[BEEF-vdW] NiNb2S4Se2, Te_S (next to 3 Nb) in a sheet, 1-in-12 replacement (remark: doubtful: it includes the strain energy of another functional's geometry): substitution energy E_sub = 0.9 eV
[LDA] Hf2MnRh, (110)-oriented film, approximately 9 Å thick, with Ir on the outermost Mn sites: electronic DOS in a window of about ±0.2 eV centered on the Fermi energy = 0.529 states/eV per atom